Computed values

r²SCAN gives hexagonal CuInPr [P-62m] a Tc (μ* = 0.10, no 4f moments) of 0.64 K and a Tc (μ* = 0.16, no 4f moments) of 0.11 K.

r²SCAN gives TmH2 [Fm-3m] a Tc (μ* = 0.10, no 4f moments) of 0.17 K and a Tc (μ* = 0.16, no 4f moments) of 0.00 K.

r²SCAN predicts that cubic Ga3OsTb [Pm-3m] has a Tc (μ* = 0.10, no 4f moments) of 1.9 K and a Tc (μ* = 0.16, no 4f moments) of 0.61 K.

r²SCAN gives CsCl-type DyMg a Tc (μ* = 0.10, no 4f moments) of 1.4 K and a Tc (μ* = 0.16, no 4f moments) of 0.47 K.

r²SCAN gives DyAu2Si2 [I4/mmm] a Tc (μ* = 0.10, no 4f moments) of 0.52 K and a Tc (μ* = 0.16, no 4f moments) of 0.00 K.

r²SCAN predicts that TmBi [Fm-3m] has a Tc (μ* = 0.10, no 4f moments) of 0.00 K and a Tc (μ* = 0.16, no 4f moments) of 0.00 K.

r²SCAN gives tetragonal ErNi2P2 [I4/mmm] a Tc (μ* = 0.10, no 4f moments) of 0.00 K and a Tc (μ* = 0.16, no 4f moments) of 0.00 K.

r²SCAN gives trigonal Cu2LiP2Tb [P-3m1] a Tc (μ* = 0.10, no 4f moments) of 0.00 K and a Tc (μ* = 0.16, no 4f moments) of 0.00 K.

r²SCAN gives NdAg2In [Fm-3m] a Tc (μ* = 0.10, no 4f moments) of 0.48 K and a Tc (μ* = 0.16, no 4f moments) of 0.10 K.

r²SCAN predicts that orthorhombic AlTm [Pbcm] has a Tc (μ* = 0.10, no 4f moments) of 0.45 K and a Tc (μ* = 0.16, no 4f moments) of 0.00 K.

r²SCAN gives NdIrSi3 [I4mm] a Tc (μ* = 0.10, no 4f moments) of 1.4 K and a Tc (μ* = 0.16, no 4f moments) of 0.29 K.

r²SCAN predicts that hexagonal Pr7Pt3 [P6_3mc] has a Tc (μ* = 0.10, no 4f moments) of 2.3 K and a Tc (μ* = 0.16, no 4f moments) of 1.1 K.